CrFeCa$_{2}$O$_{5}$ [Ima2] by r2SCAN+U → D$_{calc}$ 4.06 g/cm3, energy above the convex hull of competing phases 10 meV atom⁻¹
Zn$_{11}$Co$_{6}$Sc$_{2}$ [Cm] by DFT (PBEsol) → D$_{calc}$ 7.56 g/cm3, DOS at E$_{F}$ 0.84 per eV per atom
Cr$_{2}$Al$_{3}$Na$_{5}$O$_{10}$ [P$\bar{1}$] by r2SCAN+U → D$_{calc}$ 3.93 g/cm3, energy above the convex hull of competing phases 19 meV atom⁻¹
samarium chromate(V) [I4$_{1}$/amd] by r2SCAN+U → D$_{calc}$ 5.31 g/cm3, energy above the convex hull of competing phases -9 meV atom⁻¹
NaRb$_{2}$SbF$_{6}$ [Fm$\bar{3}$m] by DFT (r2SCAN) → D$_{calc}$ 4.08 g/cm3, energy above the convex hull of competing phases 73 meV atom⁻¹, cohesive energy E$_{c}$ 3.82 eV/atom
Li2TcO3 [C2/m] by DFT (PBE) → D$_{calc}$ 4.89 g/cm3, energy above the convex hull of competing phases 15 meV atom⁻¹, cohesive energy E$_{c}$ 5.03 eV/atom
Th2Fe12Co3Ga2 [R-3m] by DFT (r2SCAN) → D$_{calc}$ 8.94 g/cm3, energy above the convex hull of competing phases 138 meV atom⁻¹, cohesive energy E$_{c}$ 4.69 eV/atom, DOS at E$_{F}$ 0.59 per eV per atom
gadolinium metaborate [P2$_{1}$] by DFT (r2SCAN) → D$_{calc}$ 5.58 g/cm3, energy above the convex hull of competing phases 17 meV atom⁻¹, cohesive energy E$_{c}$ 6.89 eV/atom